{"compound": "bixbyite In2O3", "space_group": "Ia-3", "system": "P on O's site, charge +2, spin 1/2, about C1 symmetry", "method": "r²SCAN on HSE06 geometries", "remark": "this charge is never the stable one", "net spin on all the In atoms [electrons]": 0.08, "net spin on all the O atoms [electrons]": 0.34, "net spin on all the P atoms [electrons]": 0.58}